Simulation summary

[r²SCAN + SOC + Boltzmann transport with a constant mean free path] niobium ruthenium boride (Nb7Ru6B8) (P6/m, hexagonal), r2SCAN-optimized geometry (remark: the same calculation in r2SCAN missed its lab check; a component's sign depends on the scattering that is assumed; so anisotropic that a polycrystal's value can lie far from the mean): ordinary weak-field Hall coefficient at 295 K (negative if electron-like) (field along a) = 3.19 ×10⁻¹⁰ m³/C, ordinary weak-field Hall coefficient at 295 K (negative if electron-like) (field along c) = -13.8 ×10⁻¹⁰ m³/C, ordinary weak-field Hall coefficient at 295 K (negative if electron-like) (averaged over directions) = -2.46 ×10⁻¹⁰ m³/C
[rev-vdW-DF2] reaction Ir(MeCp)(chd)(g) + 6 N2H4(g) → Ir(s) + 12 HCN(g) + 27/2 H2(g), chd: 1,3-cyclohexadiene (remark: this method missed its lab check, putting depositions too far uphill): electronic reaction energy = 13.57 eV, reaction free energy with each gas at 1 bar (200 °C) = -2.69 eV, reaction free energy with each gas at 1 bar (300 °C) = -5.30 eV, reaction free energy with each gas at 1 bar (400 °C) = -7.96 eV
[ωB97M-V/SMD//B3LYP-D4 with 12 explicit outer waters plus a DLPNO-CCSD(T) correction found without them] ionization of [Ru(NH3)2(H2O)4]²⁺ in water to H⁺ and the conjugate base [Ru(NH3)2(OH)(H2O)3]⁺ (remark: the same calculation in ωB97M-V/SMD missed its lab check; the method's mean absolute error on like measurements is 1.9 log units): pKa at 25 °C = 10.7
[HSE06] baddeleyite-type HfO2, Ru_Hf, total magnetization (μB): 2 for q = +2, 3 for q = +1: mass-weighted displacement ΔQ between the charge states (+2/+1) = 4.12 amu^½ Å, largest displacement of an atom between the charge states (+2/+1) = 0.42 Å
[HSE06] BN (F-43m), interstitial N, charge +1, spin 1, about D2d symmetry, nucleus: B with 4 N at 1.49 to 1.57 Å, 1.49 Å from the atom with the most spin, mean of 4 alike (remark: in a test radical the isotropic part was over 25% off the all-electron value): principal ¹¹B hyperfine value (smallest in size) = 3.95 MHz, principal ¹¹B hyperfine value (middle in size) = 4.15 MHz, principal ¹¹B hyperfine value (largest in size) = 17.2 MHz, core-polarization part of the isotropic ¹¹B hyperfine coupling = -1.56 MHz
[ωB97X-D3(BJ)] the gas-phase ligand exchange Al(CH3CH(CH3)O)(CH3)2 + AlCl3 → Al(CH3)2Cl + Al(CH3CH(CH3)O)Cl2: Al-Cl distance (new bond in the first product) = 2.11 Å, Al-Cl Mayer bond order (new bond in the first product) = 1.14, Hirshfeld charge on the Al in the first product = 0.58 e, Al-O distance (new bond in the second product) = 1.67 Å, Al-O Mayer bond order (new bond in the second product) = 1.27, Hirshfeld charge on the Al in the second product = 0.59 e
[PBE0-D3(BJ)//ωB97X-D3(BJ)] gas-phase Ru(PF3)3⁺ production via e⁻ + Ru(PF3)4 → Ru(PF3)3⁺ + PF3 + 2e⁻ (remark: not checked against measurements): thermochemical threshold energy at 0 K = 9.23 eV
[PW6B95-D3(BJ)//ωB97X-D3(BJ)] gas-phase abstraction pathway from SiH2(CH3)2 + OH to SiH(CH3)2 + H2O: reaction enthalpy at 298 K = -100.3 kJ/mol
[r²SCAN] amorphous InGaZnO4 of low density (4.75 g/cm³), O atom (bonded to 2 In, 1 Ga and 1 Zn; 3.37 Å from the defect) at an O vacancy holding one H (charge +1; as H on metal; the missing O was bonded to 2 In and 1 Ga; nearest metals Ga at 1.9 Å, In at 2.4 Å, In at 2.9 Å, Zn at 3.3 Å and Zn at 4.0 Å) (remark: such values missed their lab check; a learned potential made the glass; the sign means little, as η is near 1): quadrupole coupling C_Q of ¹⁷O = 0.79 MHz, field-gradient asymmetry η = 0.90
[PBE0-D3(BJ) on r²SCAN+rVV10 geometries] hydrogenated amorphous silicon carbide (a-SiC:H, 42 at.% H, Si40C44H60 cell), one triplet O2 molecule, passing through the bottleneck of one cell (ring of 9 Si and 9 C), centred 1.66 Å from the nearest atom of the undeformed glass, tightest contact O to H at 1.87 Å (remark: not checked against measurements; the glass is a bond-switching model; the search can miss sites where the gas takes an electron or reacts): barrier to permeation (highest point of the easiest path through the glass, relative to the free gas) = 1.68 eV, barrier to diffusion (highest point of the easiest path through the glass, relative to the lowest site) = 1.66 eV
[r²SCAN] a-In–Ga–Zn–O with cation ratio In:Ga:Zn = 1:1:4, Zn atom (bonded to 5 O; 3.78 Å from the defect) at interstitial H (charge -1; as H on metal; nearest metals Zn at 1.7 Å, Zn at 1.8 Å, Zn at 2.2 Å, Zn at 2.7 Å and Zn at 2.9 Å) (remark: not checked against measurements; a learned potential made the glass; usually not the lowest form at this charge; without the cell's charged background, about 0.2 eV higher per unit of positive charge; with the core hole its sign may differ): initial-state Zn 1s binding-energy shift (relative to its element's mean in the defect-free film) = 0.29 eV, initial-state Zn 1s binding-energy shift (relative to the same atom without the defect) = -0.01 eV
[HSE06 ΔSCF] Si4O5N2/Si(001) interface, O atom (bonded to 2 Si at 1.64 to 1.67 Å with an angle of 119°; 0.3 Å from the defect's centre; 1.3 Å into the amorphous Si4O5N2 from the interface) at an N vacancy (charge +1; 1.0 Å into the amorphous Si4O5N2 from the interface) in a stack (remark: atoms' shifts narrowly missed their lab check; one small model of the interface; atoms move off their sites): core-level O 1s binding-energy shift (relative to the same atom without the defect) = 1.39 eV